FSG dielectric (SiOF) with [F] = 7 at.% (Si36F8O68), one NO molecule, at the migration bottleneck of one glass model, centred 2.49 Å from the nearest atom before gas insertion, tightest contact 2.58 Å from guest N to host F | r2SCAN+rVV10 (remark: the glass is a bond-switching model; the search can miss sites where the gas takes an electron or reacts) | distance covered in the barrier-crossing hop 2.6 Å | greatest start-to-end displacement of an atom of the glass matrix in the activated hop 0.3 Å | migration energy Em for that individual jump from its shallower side, computed with coarser settings 0.04 eV | activation energy for that single hop out of the deeper well (coarser computational settings) 0.24 eV
(111) CaF2 surface, reaction Ca* + 2 F* + 2 NH3(g) → Ca vacancy + CaF2(NH3)2(g) at a top Ca atom (originally bonded to 7 F), 1.52 nm² surface cell | rev-vdW-DF2//r2SCAN+rVV10 (remark: not checked against measurements) | overall reaction energy per removed atom 4.18 eV
aqueous complexation reaction [In(H2O)6]³⁺ + C5H10NO2S⁻ = [In(C5H10NO2S)(H2O)4]²⁺ + 2 H2O, ligand, in any protonation state: L-methioninate | r2SCAN-D4/SMD//B3LYP-D4 with 12 explicit outer waters (remark: the same calculation in ωB97M-V/SMD missed its lab check; the method's mean absolute error on like measurements is 1.9 log units) | common logarithm of the equilibrium binding constant at 25 °C 7.8
adsorbed SiH2OH on the Mo–Si-terminated t-MoSi2(110) surface (t = tetragonal) | RPBE//rev-vdW-DF2 (remark: the same calculation in rev-vdW-DF2 missed its lab check) | formation energy (gas-phase references: H2O, SiH4, H2) -1.13 eV
α-cristobalite SiO2(101) with a single-silanol density of 4.9 nm⁻², band of the O-H stretch of OH bonded to Hf and Si (one mode per cell) at the reacting site before the step Hf-O-H* + SiH3(NiPr2) → Hf-O-SiH3* + HNiPr2 (earlier: HfCl4 binds at O-H and loses Cl as HCl, then H2O replaces the grafted group's Cl with OH, releasing HCl (three times)), cell area 1.6 nm² | GGA-PBEsol (remark: not checked against measurements; rough, from few k-points) | IR intensity per cell summed over both in-plane directions 170 km/mol
a-InGaZnO4, O atom (bonded to 1 In, 1 Ga and 1 Zn; 2.74 Å from the defect) at an O vacancy (charge 0; the missing O was bonded to 2 In and 1 Zn; nearest metals In at 1.8 Å, In at 1.8 Å, Zn at 2.9 Å, Zn at 3.4 Å and Ga at 3.6 Å) | LAK on r2SCAN geometries (remark: such values missed their lab check; a learned potential made the glass) | ¹⁷O quadrupole coupling C_Q (eQV_zz/h) -3.28 MHz
polar orthorhombic (Pca21) ZrO2 with Er on 6.25% of the cation sites and compensating vacancies on 1.56% of the O sites, (111) film at -2% biaxial strain, one quasi-random Zr30Er2O63 cell | r2SCAN+rVV10 | density 6.318 g/cm^3 | ω_eff of the polar phonons 308 cm-1
Ni-doped Ru(10-10) (one substitutional Ni in the topmost layer) | RPBE on rescaled rev-vdW-DF2 geometries (remark: the same calculation in rev-vdW-DF2 missed its lab check on pure metals) | substitution energy E_sub (Ni from FM bulk Ni, Ru to bulk Ru) -0.33 eV | energy change on moving the impurity to this site from an equivalent site 4.6 Å below the surface -0.61 eV
gaseous RuHCl2, name: dichlorohydridoruthenium | ωB97M-V//ωB97X-D3(BJ) | ground-state multiplicity 4
hexagonal La2O3 (P-3m1), N substituting for O, charge 0, spin 1/2, on the O site with 6 La at a mean 2.73 Å, about D3d symmetry, nucleus: La with 6 O at 2.35 to 2.73 Å and 1 N at 2.76 Å, 2.76 Å from the atom with the most spin, mean of 6 alike | DD-PBE0 on HSE06 geometries (remark: the isotropic part lacks core polarization) | ¹³⁹La Fermi contact hyperfine coupling 3.95 MHz | anisotropic HF constant b of ¹³⁹La (defined by A∥ = a + 2b) 9.68 MHz
clean silicon (100) surface with p(2×2) ordering of buckled dimers, reaction Si3H8 → SiH(SiH3)2* + H*, 1.18 nm² supercell | r2SCAN+rVV10 (remark: an unconfirmed saddle; the saddle may be that of another motion) | Si-Si separation at the saddle point (bond formed in the reaction) 3.46 Å | H–Si separation at the saddle point for the bond that forms 1.75 Å | dTS(Si–H) of the bond cleaved in the reaction 1.58 Å | lower bound on the imaginary frequency of the transition state 36 cm-1
cubic In2O3, complex formed by an O self-interstitial and Ti substituting for In, charge 0, spin 1/2, on the In site with 6 O at a mean 2.19 Å, about C1 symmetry, nucleus: O with 1 Ti at 1.95 Å, 1 O at 2.04 Å and 2 In at 2.12 to 2.23 Å, 2.04 Å from the atom with the most spin | DD-PBE0 on HSE06 geometries (remark: this charge is never the stable one) | a_iso(¹⁷O) -73.1 MHz | uniaxial hyperfine constant b of the oxygen-17 nucleus (A∥ = a + 2b) -74.3 MHz | e²qQ/h for ¹⁷O -4.38 MHz | Voronoi spin population of the atom 0.455 electrons
amorphous Si3N4 with 4.3 NH2 and 4.3 NH per nm², reaction N-H* + MoCl5 → N-MoCl4* + HCl at a full inhibitor layer of 2,2,6,6-tetramethyl-3,5-heptanedione (enol) (bound by Hthd + NH2* → C11H19O2* + NH3; 1.7 per nm²), less one molecule per cell,, 1.16 nm² cell | HSE06-D3(BJ)//r2SCAN+rVV10 (remark: not checked against measurements; its edge-sharing tetrahedra may be unusually reactive; one patch of a glass that a learned potential made; the reference layer relaxed to a lower form; the slab has a lower form) | reaction energy from the separated reactants to the adsorbed products -1.67 eV | net reaction energy with reactants and products at infinite separation -0.58 eV
perfect crystal of fcc Cu, pulled normal to (210) at 0 K with the lateral lattice held and no shear, in its smallest cell, which allows no slip | GGA-PBEsol (remark: not checked against measurements) | ideal tensile strength σ_max (peak normal stress) 23.6 GPa
reaction Si(CH3)2(N(CH3)2)* → N(CH3)2* + Si(CH3)2* on Mo(110) | harmonic transition-state theory on optB88-vdW//rev-vdW-DF2 (remark: the same calculation in rev-vdW-DF2 missed its lab check on barriers) | log10 of the forward rate coefficient in s⁻¹ at 200 °C 6.3 | log10 of the forward rate coefficient in s⁻¹ at 300 °C 7.6 | log10 of the forward rate coefficient in s⁻¹ at 400 °C 8.5 | common logarithm of the rate constant of the back reaction in s⁻¹ per site, at 300 °C and unit coverages 5.6
Al0.75Sc0.25N (wurtzite), B content 8.33% of cation sites, (0001) growth plane, -2% biaxial strain, disorder represented by a single quasi-random Al32Sc12B4N48 supercell | r2SCAN+rVV10 (remark: not checked against measurements) | √(C33^D/ρ) 9.75 km/s
bare W(110), trichloro(cyclopentadienyl)hafnium adsorbed on a full inhibitor layer of bis(dimethylamino)dimethylsilane (bound by SiMe2(NMe2)2 → SiC4H12N* + C2H6N*; 1.3 per nm²), 1.48 nm² cell | r2SCAN+rVV10 | nearest-neighbor distance from the molecule's Cl to inhibitor H 2.87 Å | elevation of the precursor's Hf above the highest non-hydrogen atom of the undisturbed layer 3.0 Å | sum of the Bader net atomic charges over the adsorbed molecule 0.00 e
gas-phase reaction ZnMe(dmae) → ZnMe + dmae, dmae: 2-dimethylaminoethoxo | a collision-limit estimate on ωB97M(2)//PBE0-D3(BJ) (remark: not checked against measurements) | upper-limit estimate of log10(k∞ / s⁻¹) at T = 200 °C -27.4 | upper-limit estimate of log10(k∞ / s⁻¹) at T = 300 °C -19.2 | upper-limit estimate of log10(k∞ / s⁻¹) at T = 400 °C -13.5
an isolated pair of neutral Pd and Cs atoms, lowest electronic state found, head-on collision, by centre-of-mass energy | scalar-relativistic CCSD(T) (remark: not checked against measurements) | internuclear separation at closest approach for E = 3000 eV 0.525 Å
gaseous AsCl2(NEtMe)⁺, doublet, cation of: dichloro(ethylmethylamino)arsine | ωB97X-D3(BJ) (remark: the ion is at best metastable) | Hirshfeld charge q(As) 0.47 e | Hirshfeld (stockholder) charge of each Cl atom -0.02 e | q_Hirshfeld(NEtMe) 0.58 e | spin population (Hirshfeld) of the arsenic atom 0.01 | spin population (Hirshfeld) of each chlorine atom 0.03 | spin population on the NMeEt fragment from Hirshfeld analysis 0.95
MeSH adsorbed on bare β-Mo2N(001), coverage 0.69 per nm², intact | vdW-DF2 (remark: the surface is metastable, as it has a lower form; at best metastable, as a reacted form is lower in r2SCAN+rVV10) | shortest bond from adsorbate S to surface Mo 2.61 Å
hydroxylated monoclinic ZrO2(-111), with 4.5 bridging OH per nm², surface Zr atom (bonded to 6 O, and to N of the adsorbate; 1.5 Å below the adsorbate-free surface's top heavy atom; one of 2 alike) beside the adsorbed product of the step O-H* + Zr(NEtMe)4 → O-Zr(NEtMe)3* + HNEtMe, coverage 0.75 per nm² | r2SCAN ΔSCF on r2SCAN+rVV10 geometries (remark: its lab check passed, but had no case like this; the product may have lower forms; less sure for a transition metal in a compound) | Zr 3d5/2 chemical shift referenced to the substrate's own Zr 3d5/2 line -0.04 eV | Zr 3d5/2 core-level shift excluding final-state screening, relative to the same line of the substrate 0.00 eV | final-state (screening) contribution to the Zr 3d5/2 binding energy shift from the substrate line -0.04 eV
gas-phase dissociative electron attachment e⁻ + SiMeBr3 → SiMeBr2⁻ + Br | PBE0-D3(BJ)//ωB97X-D3(BJ) (remark: not checked against measurements) | Eth (thermochemical, 0 K) 1.62 eV
the reaction Ir(Me-amd)* → Ir(CH3NC(CH3)NCH2)* + H* on Al/Ir-terminated IrAl(110), Me-amd: N,N'-dimethylacetamidinate | rev-vdW-DF2 (remark: this method missed its lab check) | activation energy from the adsorbed reactant 0.46 eV
charge-compensated Al/Y co-doped polar orthorhombic ZrO2 (Pca2_1) with Al on 6.25% and Y on 6.25% of cation sites and vacancies on 3.12% of O sites, mechanically free, single Zr28Al2Y2O62 SQS, monodomain, long axis as 1, polarization as 3, sign of P taken from the fluorite reference | DFT-LDA (remark: not checked against measurements; a more distorted form of the stress-free polar phase is lower) | elastic modulus C44 72 GPa | elastic modulus C55 59 GPa | elastic modulus C66 103 GPa
the gas-phase reaction AsH2(OSiMe3) → AsH2 + OSiMe3 | a collision-limit estimate on ωB97M-V//PBE0-D3(BJ) (remark: not checked against measurements) | upper-limit estimate of log10(k∞ / s⁻¹) at T = 200 °C -18.1 | upper-limit estimate of log10(k∞ / s⁻¹) at T = 300 °C -11.8 | upper-limit estimate of log10(k∞ / s⁻¹) at T = 400 °C -7.3
bare NiSi(010), in the setting Pnma, whose b is the shortest axis, F atom (bonded to Mo; 4.3 Å above the adsorbate-free surface's top heavy atom; one of 2 alike) of intact adsorbed MoF6, coverage 0.89 per nm² | r2SCAN ΔSCF on r2SCAN+rVV10 geometries (remark: its lab check passed, but had no case like this; the thin slab distorts; the surface is metastable, as it has a lower form; partly dissociated, with a bond stretched by over 18%; at best metastable, as a reacted form is lower; a charge-transfer final state, so the main line may lie higher) | F 1s BE (vs. EF, one-point calibration to experiment) 683.84 eV
gaseous GaMe2(hfac), name: (hexafluoroacetylacetonato)dimethylgallium | ωB97M-V without VV10//ωB97X-D3(BJ) | μ 0.64 D
rock-salt ZrN (Fm-3m), Cl on N's site | GGA-PBEsol (remark: not checked against measurements) | change in defect formation energy at -1.5% volumetric strain under hydrostatic deformation 271 meV | change in defect formation energy at +1.5% volumetric strain under hydrostatic deformation -269 meV | formation energy shift under -2% in-plane biaxial strain on (001) 608 meV | formation energy shift under +2% in-plane biaxial strain on (001) -550 meV | change in defect formation energy at -1% strain under uniaxial stress along [100] 126 meV | change in defect formation energy at +1% strain under uniaxial stress along [100] -118 meV
regular Sn-Al bond with added H near the interface of amorphous Al2O3 on SnO(001), 0.7 Å from interface 1 on the SnO side | HISS (remark: one site in one model; shallow levels aren't counted; the passivant doesn't stay bonded at the defect; the defect moves or rebonds away from this site) | thermodynamically stable charge state for all Fermi levels in the SnO gap 1 e
SiClI adsorbed on Ru/Si-terminated CsCl-type RuSi(110) | rev-vdW-DF2 | shortest Si–Ru bond length between adsorbate and surface 2.42 Å | d_min(Si_ads-Si_surf) 2.89 Å | adsorbate Cl–Si bond length 2.10 Å | adsorbate Si–I bond length 2.52 Å
aqueous cleavage of the B-O bond of B(OH)2-OSi(OH)3 (a cluster model of borosilicate glass) by acetic acid, associative attack at 1 molar etchant, with 3 more water molecules included explicitly | PBE0-D3(BJ)/SMD//B3LYP-D4 (remark: this method missed its lab check; the change with temperature is unreliable) | log10 of the per-bond transition state theory rate in s⁻¹ at 80 °C in 1 M etchant 2.0